Computed values

r²SCAN+rVV10 run on otherwise H-covered Ge(110), reaction I* + H* → HI(g) (recombinative desorption) at two bonded surface atoms (Ge-I and Sn-H), 1.36 nm² cell finished: zero-point correction to the activation barrier = -0.06 eV, zero-point vibrational energy (ZPVE) correction to the reaction energy for forming the separated products = -0.06 eV
r²SCAN+rVV10 run on bare anatase TiO2(001), etch step (*Cl)2(*O)TiCl2 → the surface without it + TiCl4(g) (TiCl4 leaving; once the site has reacted with 4 HCl), surface unit cell of 1.28 nm² (remark: it's only for a move to another site; the saddle may be that of another motion; the surface is metastable, as it has a lower form) finished: zero-point correction to the activation barrier = 0.00 eV